First-principles data

one H$_2$ molecule on a freestanding defect-free InSe single layer, at the saddle point for passage through the sheet by r2SCAN+rVV10 → guest-induced pore widening (mean lateral shift of the nearest atoms away from the guest) 0.09 Å